Relaxed structures from a DFT study of the reaction GaMe3 → GaMe2* + Me* (dissociative adsorption) on bare W(110)

They can include metastable forms and reference structures, such as a clean host or a free molecule. Learned potentials proposed many of the starting structures, and made any amorphous part.

A slab (C3GaH9W64), relaxed in r2SCAN+rVV10 with the first 32 atoms held:
77
Lattice="10.9511 0 0 -3.6504 10.3248 0 0 0 25" pbc="T T F"
W 0.913 1.291 6
W 3.65 1.291 6
W 6.388 1.291 6
W 9.126 1.291 6
W 0 3.872 6
W 2.738 3.872 6
W 5.475 3.872 6
W 8.213 3.872 6
W -0.913 6.453 6
W 1.825 6.453 6
W 4.563 6.453 6
W 7.301 6.453 6
W -1.825 9.034 6
W 0.913 9.034 6
W 3.65 9.034 6
W 6.388 9.034 6
W 0 0 8.235
W 2.738 0 8.235
W 5.476 0 8.235
W 8.213 0 8.235
W -0.913 2.581 8.235
W 1.825 2.581 8.235
W 4.563 2.581 8.235
W 7.301 2.581 8.235
W -1.825 5.162 8.235
W 0.913 5.162 8.235
W 3.65 5.162 8.235
W 6.388 5.162 8.235
W -2.738 7.744 8.235
W 0 7.744 8.235
W 2.738 7.744 8.235
W 5.475 7.744 8.235
W 0.901 1.282 10.459
W 3.644 1.294 10.481
W 6.372 1.303 10.481
W 9.122 1.29 10.472
W 0.001 3.873 10.477
W 2.756 3.861 10.5
W 5.459 3.882 10.497
W 8.213 3.871 10.474
W 1.836 6.442 10.486
W -0.908 6.451 10.477
W 4.566 6.457 10.466
W 7.307 6.451 10.474
W -1.823 9.031 10.479
W 0.913 9.033 10.472
W 3.65 9.039 10.466
W 6.388 9.032 10.48
W 0 0.006 12.636
W 8.21 0.009 12.637
W 1.785 2.54 12.621
W 7.323 2.593 12.618
W 10.032 2.578 12.637
W -1.817 5.164 12.645
W 0.889 5.161 12.636
W 6.415 5.188 12.619
W -2.731 7.744 12.648
W 0 7.736 12.645
W 2.735 7.772 12.615
W 5.488 7.761 12.612
W -0.919 10.305 12.629
W 1.819 10.305 12.614
W 4.569 2.562 12.798
W 3.678 5.206 12.758
H 5.574 1.942 14.555
H 3.861 6.373 14.634
Ga 3.016 3.564 14.833
C 4.782 2.455 15.18
C 3.542 5.508 15.263
H 4.378 1.648 15.792
H 5.355 3.161 15.784
H 2.655 5.862 15.79
H 1.444 1.913 16.04
H 4.378 5.378 15.954
C 1.731 2.951 16.202
H 0.837 3.573 16.182
H 2.216 3.042 17.178

A slab (C3GaH9W64), relaxed in r2SCAN+rVV10 with the first 32 atoms held:
77
Lattice="10.9511 0 0 -3.6504 10.3248 0 0 0 25" pbc="T T F"
W 0.913 1.291 6
W 3.65 1.291 6
W 6.388 1.291 6
W 9.126 1.291 6
W 0 3.872 6
W 2.738 3.872 6
W 5.475 3.872 6
W 8.213 3.872 6
W -0.913 6.453 6
W 1.825 6.453 6
W 4.563 6.453 6
W 7.301 6.453 6
W -1.825 9.034 6
W 0.913 9.034 6
W 3.65 9.034 6
W 6.388 9.034 6
W 0 0 8.235
W 2.738 0 8.235
W 5.476 0 8.235
W 8.213 0 8.235
W -0.913 2.581 8.235
W 1.825 2.581 8.235
W 4.563 2.581 8.235
W 7.301 2.581 8.235
W -1.825 5.162 8.235
W 0.913 5.162 8.235
W 3.65 5.162 8.235
W 6.388 5.162 8.235
W -2.738 7.744 8.235
W 0 7.744 8.235
W 2.738 7.744 8.235
W 5.475 7.744 8.235
W 0.926 1.283 10.49
W 3.637 1.3 10.505
W 6.38 1.294 10.48
W 9.127 1.291 10.47
W 0.011 3.864 10.473
W 2.75 3.862 10.49
W 5.48 3.875 10.469
W 8.218 3.872 10.468
W -0.912 6.448 10.468
W 1.825 6.452 10.47
W 4.559 6.456 10.476
W 7.3 6.454 10.482
W -1.827 9.029 10.469
W 0.906 9.041 10.48
W 3.649 9.035 10.473
W 6.384 9.037 10.476
W 7.328 2.586 12.618
W 10.018 2.573 12.617
W -1.818 5.157 12.636
W 0.914 5.184 12.617
W 3.661 5.19 12.623
W 6.396 5.174 12.624
W 0.004 7.716 12.618
W 2.74 7.747 12.645
W 5.47 7.748 12.648
W 8.205 7.731 12.623
W 1.854 10.304 12.615
W 4.56 10.322 12.645
W 7.277 10.305 12.622
W 1.794 2.603 12.735
W 4.603 2.616 12.719
W -0.933 10.274 12.719
H 0.866 3.254 14.568
H 5.594 3 14.696
H -0.964 9.21 14.69
Ga 3.184 1.618 14.822
C 1.572 2.756 15.294
C 4.893 2.491 15.401
C -0.718 10.04 15.398
H 5.499 1.73 15.893
H 0.913 2.115 15.883
H 1.953 3.59 15.884
H 0.204 9.722 15.887
H 4.611 3.284 16.097
H -1.558 10.037 16.096

A slab (C3GaH9W64), relaxed in r2SCAN+rVV10 with the first 32 atoms held:
77
Lattice="10.9511 0 0 -3.6504 10.3248 0 0 0 25" pbc="T T F"
W 0.913 1.291 6
W 3.65 1.291 6
W 6.388 1.291 6
W 9.126 1.291 6
W 0 3.872 6
W 2.738 3.872 6
W 5.475 3.872 6
W 8.213 3.872 6
W -0.913 6.453 6
W 1.825 6.453 6
W 4.563 6.453 6
W 7.301 6.453 6
W -1.825 9.034 6
W 0.913 9.034 6
W 3.65 9.034 6
W 6.388 9.034 6
W 0 0 8.235
W 2.738 0 8.235
W 5.476 0 8.235
W 8.213 0 8.235
W -0.913 2.581 8.235
W 1.825 2.581 8.235
W 4.563 2.581 8.235
W 7.301 2.581 8.235
W -1.825 5.162 8.235
W 0.913 5.162 8.235
W 3.65 5.162 8.235
W 6.388 5.162 8.235
W -2.738 7.744 8.235
W 0 7.744 8.235
W 2.738 7.744 8.235
W 5.475 7.744 8.235
W 0.926 1.284 10.486
W 3.667 1.277 10.5
W 6.383 1.296 10.48
W 9.127 1.291 10.472
W 0.003 3.868 10.478
W 2.737 3.871 10.477
W 5.48 3.885 10.459
W 8.217 3.871 10.479
W -0.909 6.448 10.474
W 1.826 6.453 10.474
W 4.562 6.457 10.472
W 7.302 6.455 10.481
W -1.828 9.03 10.466
W 0.898 9.047 10.497
W 3.633 9.045 10.481
W 6.383 9.033 10.465
W 8.231 0.013 12.614
W -0.905 2.584 12.645
W 1.819 2.604 12.637
W 4.588 2.634 12.621
W 7.317 2.595 12.629
W -1.823 5.155 12.649
W 0.914 5.154 12.646
W 3.651 5.171 12.637
W 6.383 5.162 12.636
W -0.015 7.71 12.619
W 2.734 7.719 12.618
W 5.466 7.744 12.638
W 8.2 7.726 12.612
W 7.273 10.318 12.615
W 5.495 0.002 12.802
W -0.945 10.283 12.757
H 2.766 9.588 14.554
H -1.982 9.714 14.637
Ga 4.024 1.137 14.83
C 2.017 10.169 15.175
C -1.275 10.308 15.264
H 6.292 0.501 15.782
H 1.742 0.698 15.791
H 1.544 9.399 15.785
H -0.868 9.567 15.956
H 5.061 3.157 16.053
C 4.175 2.542 16.21
H 3.293 3.181 16.191
H 4.246 2.049 17.183

A slab (C3GaH9W64), relaxed in r2SCAN+rVV10 with the first 32 atoms held:
77
Lattice="10.9511 0 0 -3.6504 10.3248 0 0 0 25" pbc="T T F"
W 0.913 1.291 6
W 3.65 1.291 6
W 6.388 1.291 6
W 9.126 1.291 6
W 0 3.872 6
W 2.738 3.872 6
W 5.475 3.872 6
W 8.213 3.872 6
W -0.913 6.453 6
W 1.825 6.453 6
W 4.563 6.453 6
W 7.301 6.453 6
W -1.825 9.034 6
W 0.913 9.034 6
W 3.65 9.034 6
W 6.388 9.034 6
W 0 0 8.235
W 2.738 0 8.235
W 5.476 0 8.235
W 8.213 0 8.235
W -0.913 2.581 8.235
W 1.825 2.581 8.235
W 4.563 2.581 8.235
W 7.301 2.581 8.235
W -1.825 5.162 8.235
W 0.913 5.162 8.235
W 3.65 5.162 8.235
W 6.388 5.162 8.235
W -2.738 7.744 8.235
W 0 7.744 8.235
W 2.738 7.744 8.235
W 5.475 7.744 8.235
W 0.909 1.284 10.46
W 3.655 1.289 10.487
W 6.382 1.297 10.485
W 9.121 1.294 10.481
W -0.001 3.871 10.48
W 2.738 3.874 10.489
W 5.47 3.875 10.494
W 8.221 3.874 10.465
W 1.835 6.446 10.487
W -0.907 6.451 10.478
W 4.563 6.453 10.469
W 7.308 6.452 10.474
W -1.823 9.03 10.479
W 0.912 9.026 10.466
W 3.643 9.04 10.479
W 6.389 9.031 10.477
W 0.011 0.001 12.638
W 1.8 2.533 12.646
W 10.012 2.568 12.637
W -1.819 5.144 12.638
W 6.408 5.175 12.619
W -2.722 7.738 12.643
W 0.017 7.745 12.639
W 5.492 7.75 12.616
W 2.739 7.79 12.621
W -0.915 10.317 12.634
W 4.614 10.295 12.635
W 5.483 0.015 12.678
W 4.532 2.59 12.682
W 7.287 2.57 12.675
W 0.898 5.155 12.655
W 3.686 5.194 12.762
C 5.812 1.693 14.367
H 5.775 0.64 14.764
H 6.787 2.088 14.764
Ga 2.614 3.867 14.753
H 4.326 6.15 14.829
H 5.032 2.232 14.945
C 3.804 5.377 15.415
H 1.344 2.026 16.036
H 4.567 4.87 16.008
H 3.109 5.918 16.061
C 1.954 2.88 16.323
H 2.804 2.536 16.917
H 1.354 3.566 16.924

A slab (C3GaH9W64), relaxed in r2SCAN+rVV10 with the first 32 atoms held:
77
Lattice="10.9511 0 0 -3.6504 10.3248 0 0 0 25" pbc="T T F"
W 0.913 1.291 6
W 3.65 1.291 6
W 6.388 1.291 6
W 9.126 1.291 6
W 0 3.872 6
W 2.738 3.872 6
W 5.475 3.872 6
W 8.213 3.872 6
W -0.913 6.453 6
W 1.825 6.453 6
W 4.563 6.453 6
W 7.301 6.453 6
W -1.825 9.034 6
W 0.913 9.034 6
W 3.65 9.034 6
W 6.388 9.034 6
W 0 0 8.235
W 2.738 0 8.235
W 5.476 0 8.235
W 8.213 0 8.235
W -0.913 2.581 8.235
W 1.825 2.581 8.235
W 4.563 2.581 8.235
W 7.301 2.581 8.235
W -1.825 5.162 8.235
W 0.913 5.162 8.235
W 3.65 5.162 8.235
W 6.388 5.162 8.235
W -2.738 7.744 8.235
W 0 7.744 8.235
W 2.738 7.744 8.235
W 5.475 7.744 8.235
W 0.918 1.288 10.494
W 3.649 1.289 10.488
W 6.389 1.291 10.48
W 9.119 1.288 10.465
W 0.007 3.865 10.484
W 2.733 3.874 10.487
W 5.48 3.878 10.46
W 8.219 3.868 10.481
W -0.905 6.447 10.478
W 1.826 6.461 10.466
W 4.56 6.457 10.479
W 7.3 6.457 10.477
W -1.826 9.035 10.468
W 0.902 9.042 10.487
W 3.644 9.037 10.478
W 6.381 9.035 10.474
W 8.208 0.019 12.638
W 4.589 2.628 12.646
W 7.327 2.595 12.638
W 3.654 5.169 12.634
W 6.376 5.161 12.638
W 9.074 5.192 12.635
W 0 7.697 12.619
W 2.72 7.743 12.639
W 5.46 7.748 12.642
W 8.197 7.737 12.615
W 7.282 10.311 12.619
W 5.491 0.01 12.654
W -0.899 2.593 12.676
W 1.854 2.572 12.684
W 0.905 5.146 12.678
W -0.95 10.295 12.765
C 0.573 3.471 14.367
Ga 3.756 1.314 14.754
H -0.404 3.076 14.76
H 0.607 4.525 14.762
H -1.533 9.286 14.815
H 1.349 2.933 14.951
C -1.015 10.063 15.398
H 1.875 0.211 16.022
H -0.284 9.533 16.013
H 4.845 3.227 16.101
C 4.352 2.291 16.356
H 5.053 1.652 16.896
H 3.491 2.494 16.996

A slab (C3GaH9W64), relaxed in r2SCAN+rVV10 with the first 32 atoms held:
77
Lattice="10.9511 0 0 -3.6504 10.3248 0 0 0 25" pbc="T T F"
W 0.913 1.291 6
W 3.65 1.291 6
W 6.388 1.291 6
W 9.126 1.291 6
W 0 3.872 6
W 2.738 3.872 6
W 5.475 3.872 6
W 8.213 3.872 6
W -0.913 6.453 6
W 1.825 6.453 6
W 4.563 6.453 6
W 7.301 6.453 6
W -1.825 9.034 6
W 0.913 9.034 6
W 3.65 9.034 6
W 6.388 9.034 6
W 0 0 8.235
W 2.738 0 8.235
W 5.476 0 8.235
W 8.213 0 8.235
W -0.913 2.581 8.235
W 1.825 2.581 8.235
W 4.563 2.581 8.235
W 7.301 2.581 8.235
W -1.825 5.162 8.235
W 0.913 5.162 8.235
W 3.65 5.162 8.235
W 6.388 5.162 8.235
W -2.738 7.744 8.235
W 0 7.744 8.235
W 2.738 7.744 8.235
W 5.475 7.744 8.235
W 0.918 1.288 10.494
W 3.649 1.288 10.488
W 6.389 1.292 10.479
W 9.118 1.288 10.465
W 0.007 3.865 10.484
W 2.733 3.874 10.487
W 5.479 3.878 10.46
W 8.219 3.868 10.481
W -0.905 6.447 10.478
W 1.825 6.462 10.466
W 4.561 6.457 10.479
W 7.301 6.457 10.477
W -1.826 9.035 10.469
W 0.902 9.042 10.487
W 3.644 9.036 10.479
W 6.381 9.036 10.474
W 8.207 0.018 12.639
W 4.587 2.63 12.645
W 7.328 2.593 12.637
W 3.654 5.169 12.634
W 6.376 5.16 12.639
W 9.073 5.191 12.635
W -0.003 7.697 12.62
W 2.719 7.742 12.638
W 5.459 7.749 12.642
W 8.196 7.735 12.616
W 7.28 10.312 12.619
W 5.49 0.007 12.652
W -0.899 2.593 12.676
W 1.855 2.571 12.683
W 0.905 5.146 12.678
W -0.95 10.292 12.763
C 0.576 3.471 14.367
Ga 3.78 1.289 14.749
H -0.401 3.076 14.762
H 0.614 4.523 14.764
H -1.566 9.309 14.817
H 1.355 2.931 14.945
C -1.026 10.069 15.403
H 1.877 0.235 16.03
H 4.998 3.153 16.043
H -0.309 9.516 16.014
C 4.447 2.259 16.325
H 5.11 1.586 16.873
H 3.607 2.533 16.967

A slab (C3GaH9W64), relaxed in r2SCAN+rVV10 with the first 32 atoms held:
77
Lattice="10.9511 0 0 -3.6504 10.3248 0 0 0 25" pbc="T T F"
W 0.913 1.291 6
W 3.65 1.291 6
W 6.388 1.291 6
W 9.126 1.291 6
W 0 3.872 6
W 2.738 3.872 6
W 5.476 3.872 6
W 8.213 3.872 6
W -0.913 6.453 6
W 1.825 6.453 6
W 4.563 6.453 6
W 7.301 6.453 6
W -1.825 9.034 6
W 0.913 9.034 6
W 3.65 9.034 6
W 6.388 9.034 6
W 0 0 8.235
W 2.738 0 8.235
W 5.476 0 8.235
W 8.213 0 8.235
W -0.913 2.581 8.235
W 1.825 2.581 8.235
W 4.563 2.581 8.235
W 7.301 2.581 8.235
W -1.825 5.162 8.235
W 0.913 5.162 8.235
W 3.65 5.162 8.235
W 6.388 5.162 8.235
W -2.738 7.744 8.235
W 0 7.744 8.235
W 2.738 7.744 8.235
W 5.476 7.744 8.235
W 0.914 1.286 10.469
W 3.642 1.296 10.488
W 6.384 1.285 10.47
W 9.115 1.29 10.475
W 0.01 3.868 10.489
W 2.737 3.871 10.486
W 5.481 3.868 10.487
W 8.213 3.872 10.479
W -0.9 6.45 10.471
W 7.311 6.45 10.483
W 1.826 6.454 10.478
W 4.568 6.461 10.46
W -1.821 9.026 10.477
W 0.913 9.034 10.475
W 3.648 9.038 10.477
W 6.389 9.034 10.476
W 5.482 0.02 12.637
W 8.212 0.02 12.642
W -0.887 2.541 12.617
W 3.687 5.195 12.645
W 0 7.717 12.64
W 5.476 7.737 12.633
W 8.206 7.742 12.636
W 2.732 7.751 12.627
W -0.893 10.289 12.621
W 7.298 10.305 12.614
W 4.567 2.593 12.65
W 7.316 2.591 12.677
W -1.813 5.135 12.679
W 0.898 5.152 12.661
W 6.375 5.184 12.657
W 1.805 2.544 12.769
C 7.6 4.304 14.356
H 1.362 1.436 14.816
H 7.545 3.261 14.77
Ga 2.714 3.972 14.75
H 8.568 4.701 14.768
H 6.808 4.868 14.901
C 1.821 2.253 15.395
H 2.63 1.797 15.969
H 1.037 2.63 16.056
H 3.863 5.868 16.06
C 3.311 4.972 16.336
H 3.941 4.325 16.95
H 2.426 5.26 16.908
